Computed values

zinc-blende SiGe, pair made of B substituting for Ge and Sb substituting for Si (B_Ge–Sb_Si), ordered alloy, charge state 0 | DFT-r2SCAN (remark: such values missed their lab check; one k-point can split like atoms by about 0.3 eV) | initial-state Si 2p binding-energy shift from the perfect crystal (mean over 3 atoms 2.6 Å from the defect's centre) -0.05 eV | initial-state Ge 2p binding-energy shift from the perfect crystal (mean over 3 atoms 3.3 Å from the defect's centre) 0.29 eV | initial-state Ge 2p binding-energy shift from the perfect crystal (mean over 5 atoms 4.0 Å from the defect's centre) 0.00 eV | initial-state Ge 2p binding-energy shift from the perfect crystal (mean over 3 atoms 4.7 Å from the defect's centre) -0.09 eV | initial-state Si 2p binding-energy shift from the perfect crystal (mean over 3 atoms 5.2 Å from the defect's centre) 0.10 eV | initial-state Si 2p binding-energy shift from the perfect crystal (mean over 2 atoms 5.5 Å from the defect's centre) -0.09 eV
4H-SiC, pair made of Ti substituting for Si and the C vacancy (Ti_Si–V_C), 4H structure, charge state +2, at the carbon site coordinated by 4 Si at 1.88 to 1.90 Å and the silicon site coordinated by 4 C at 1.88 to 1.89 Å | DFT-r2SCAN (remark: such values missed their lab check; the frozen core may make Si's shifts 10 to 20% too large) | initial-state Si 2p binding-energy shift from the perfect crystal (mean over 3 atoms 2.4 Å from the defect's centre) 1.37 eV | initial-state Si 2p binding-energy shift from the perfect crystal (mean over 2 atoms 3.2 Å from the defect's centre) 0.76 eV